| compound | space group | case | observed | theory | formation energy [eV/atom] |
|---|---|---|---|---|---|
| Zn$_4$Sn$_3$WP$_{16}$O$_{48}$ | P1 | - | - | DFT (r2SCAN) | -2.1 |
| In$_2$SnS | I$\bar{4}$2d | - | - | r2SCAN+rVV10 | -0.3 |
| Al$_2$SbP | R3m | - | - | r2SCAN+rVV10 | -0.4 |
| Na5P3O10·6H2O | P-1 | - | formation enthalpy -6194.8 kJ/mol for Na5P3O10(H2O)6 (298.15 K) | DFT (r2SCAN) | -1.7 |
| DyCuIn | F-43m | - | - | DFT (r2SCAN) | -0.4 |
| CrVO$_3$ | R3c | - | - | r2SCAN+U+rVV10 | -2.4 |
| LiAg$_{16}$Cu$_7$P$_8$S$_{32}$ | I$\bar{4}$ | - | - | DFT (r2SCAN) | -0.3 |
| IrCu$_{63}$ | Fm$\bar{3}$m | without spin polarization | - | DFT (r2SCAN) | 0.0 |
| GdGaO3 | Pnma | - | - | PBE0 | -2.8 |
| CsKGeS2 | P-1 | - | - | r2SCAN+rVV10 | -1.0 |
| GdFeSi | P4/nmm | - | - | DFT (r2SCAN) | -0.5 |
| KNa$_2$BaFeTi$_3$Si$_4$O$_{18}$ | P1 | - | - | r2SCAN+U | -3.0 |
| Fe$_2$GeO$_5$ | P$\bar{1}$ | - | - | r2SCAN+U | -1.8 |
| InTa3O9 | C2/c | - | - | hybrid DFT (HSE06) | -2.5 |
| Cu$_4$TiTe$_4$ | P$\bar{4}$3m | - | - | DFT (r2SCAN) | -0.3 |
| Mg$_4$Cd$_{11}$SnTe$_{16}$ | I$\bar{4}$2m | - | - | HSEsol | -0.6 |